We ran DFT (r2SCAN) on Cr2ZrSe4 (C2/m) and found that its states at the Fermi level per eV per atom of its element (Cr 3d) is 0.49, its states at the Fermi level per eV per atom of its element (Zr 4d) is 0.77 and its states at the Fermi level per eV per atom of its element (Se 4p) is 0.14. When monoclinic CrFeSe4 (C2/m) is calculated with r2SCAN+rVV10, the states at the Fermi level per eV per atom of its element (Fe 3d) is 0.61, the states at the Fermi level per eV per atom of its element (Cr 3d) is 0.17 and the states at the Fermi level per eV per atom of its element (Se 4p) is 0.31. We ran DFT (r2SCAN) on tetragonal Ga5Mg4Sc (P4/mmm) and found that its states at the Fermi level per eV per atom of its element (Sc 3d) is 1.00, its states at the Fermi level per eV per atom of its element (Ga 4s) is 0.089 and its states at the Fermi level per eV per atom of its element (Ga 4p) is 0.36. We ran DFT (r2SCAN) on monoclinic Ag2F6La (C2/m) and found that its states at the Fermi level per eV per atom of its element (Ag 4d) is 0.71, its states at the Fermi level per eV per atom of its element (La 5d) is 0.018, its states at the Fermi level per eV per atom of its element (La 4f) is 0.005 and its states at the Fermi level per eV per atom of its element (F 2p) is 0.11. We ran DFT (r2SCAN) on orthorhombic AlLuSi (Cmcm) and found that its states at the Fermi level per eV per atom of its element (Lu 5d) is 0.38, its states at the Fermi level per eV per atom of its element (Lu 4f) is 0.003, its states at the Fermi level per eV per atom of its element (Al 3p) is 0.090 and its states at the Fermi level per eV per atom of its element (Si 3p) is 0.21. When rhombohedral Al8NbZr3 (R3m) is calculated with DFT (r2SCAN), the states at the Fermi level per eV per atom of its element (Zr 4d) is 0.86, the states at the Fermi level per eV per atom of its element (Nb 4d) is 1.12 and the states at the Fermi level per eV per atom of its element (Al 3p) is 0.095. We ran DFT (r2SCAN) on orthorhombic In4NiSr (Cmcm) and found that its states at the Fermi level per eV per atom of its element (Sr 4d) is 0.33, its states at the Fermi level per eV per atom of its element (Ni 3d) is 0.41, its states at the Fermi level per eV per atom of its element (In 5s) is 0.067 and its states at the Fermi level per eV per atom of its element (In 5p) is 0.28. When tetragonal Ca2In8Pt (P4/mmm) is calculated with DFT (r2SCAN), the states at the Fermi level per eV per atom of its element (Ca 3d) is 0.34, the states at the Fermi level per eV per atom of its element (Pt 5d) is 0.18, the states at the Fermi level per eV per atom of its element (In 5s) is 0.082 and the states at the Fermi level per eV per atom of its element (In 5p) is 0.28.